HSE06 ΔSCF predicts that an added Al atom (bonded to 4 O at 1.74 to 1.85 Å; 1.3 Å into the orthorhombic Hf0.5Zr0.5O2 from the interface) at an O vacancy with 2 Al in place of Hf and Zr beside it (charge 0; 1.1 Å into the orthorhombic Hf0.5Zr0.5O2 from the interface) in a stack of orthorhombic-phase (100) Hf0.5Zr0.5O2 on top of a-SiO2 (remark: atoms' shifts narrowly missed their lab check; one small model of the interface; the alloy is an ordered stand-in) has a core-level Al 2p binding energy (from the valence band maximum of orthorhombic Hf0.5Zr0.5O2, calibrated to one measured line) of 71.38 eV.
r²SCAN+rVV10//rev-vdW-DF2 gives the dissociation of Al(N(CH3)2)3Cl* into Al(N(CH3)2)2Cl* and N(CH3)2* on Al-terminated Ni2Al3(10-11) (remark: the same calculation in rev-vdW-DF2 missed its lab check) an activation energy from the adsorbed reactant of 0.61 eV.
PBEsol predicts that the band of the antisymmetric Si-N stretch of NH bonded to two Si (2 modes per cell) at the reacting site before the step N-H* + MoF6 → N-MoF5* + HF on β-Si3N4(0001) with 6.0 NH2 and 6.0 NH per nm² (1.5 nm² cell) (remark: such values missed their lab check in r2SCAN+rVV10; other bonds also changed, which the equation doesn't show; less sure, as it couples to atoms that were held) has an intensity-weighted average harmonic wavenumber of 928 1/cm.
detailed balance with unit sticking on r²SCAN+rVV10//rev-vdW-DF2 gives a CH3N(CH3)CH2CHCH2 surface species on NiSi(010) with Ni and Si in the outermost layer (axis lengths b < a < c) (remark: the same calculation in rev-vdW-DF2 missed its lab check on binding energies) a log10(k_des/s⁻¹) at 200 °C of -15.2, a log10(k_des/s⁻¹) at 300 °C of -9.0 and a log10(k_des/s⁻¹) at 400 °C of -4.7.
r2SCAN predicts that 4H-SiC:Pb (P63mc, 1.56% of Si sites, [Pb] = 7.6×10²⁰ cm⁻³) (periodic array of neutral dopants, site beside 4 C (hexagonal), at the undoped r2SCAN lattice, site symmetry 3m, no spin-orbit coupling) (remark: not checked against measurements; another form is close in energy, and other methods may prefer it) has a ratio of free-carrier concentration in the host bands to dopant concentration of 0.00.
LAK on r²SCAN geometries predicts that an H atom (of a hydroxyl; nearest O at 1.011 and 1.56 Å; its O has Ga at 1.90 Å (which has 4 O), Zn at 2.04 Å (4 O), Zn at 2.26 Å (5 O)) at interstitial H (charge +1; as a hydroxyl; nearest metals Zn at 2.3 Å, Zn at 2.5 Å, Ga at 2.6 Å, Zn at 2.8 Å and Zn at 2.9 Å) in amorphous Ga-Zn oxide (Ga:Zn = 1:2) (remark: such values missed their lab check, which had only other elements; a learned potential made the glass) has a C_Q (e²qQ/h) of ²H of 0.162 MHz and an electric field gradient asymmetry parameter of 0.05.
RPBE at r²SCAN's lattice gives the C_i-C_i complex in cubic diamond (C) (charge -1, C1 symmetry, local vibrational mode: the 3rd highest of 9 found about its light atoms, mainly a stretch of C-C) a harmonic vibrational wavenumber of 1720 1/cm.
r²SCAN ΔSCF on r²SCAN+rVV10 geometries gives a C atom (bonded to H, 2 C and Mg, and to Mo of the surface; one of 2 alike) of intact adsorbed MgCp2 on clean Mo(110) surface (coverage 0.89 per nm²) (remark: not checked against measurements; partly dissociated, with a bond stretched by over 18%) a core-level C 1s binding-energy shift (relative to C bonded to H, 2 C and Mg in gaseous MgCp2, after adding the adsorbate-free surface's work function) of -1.07 eV, an initial-state part of the C 1s shift (relative to C bonded to H, 2 C and Mg in gaseous MgCp2, after adding the adsorbate-free surface's work function) of 1.72 eV and a final-state (screening) part of the C 1s shift (relative to C bonded to H, 2 C and Mg in gaseous MgCp2, after adding the adsorbate-free surface's work function) of -2.79 eV.